1. unsupported 6-cation-layer (100) slab cleaved from ferroelectric o-ZrO2 (Pca21), dysprosium substituted for zirconium in the outermost cation layer, 2 Dy and 1 oxygen vacancy per 51 Å² (1×2) cell, bare surfaces, polar axis along c: PBEsol on r2SCAN+rVV10 geometries (remark: not checked against measurements; the doped film is only metastable) E_sol(Dy) per Dy, bixbyite Dy2O3 absorbed, monoclinic ZrO2 expelled 0.155 eV per Dy, change in the vacuum level difference across the slab relative to the undoped slab (surface closer to the dopants minus surface farther away) -1.00 eV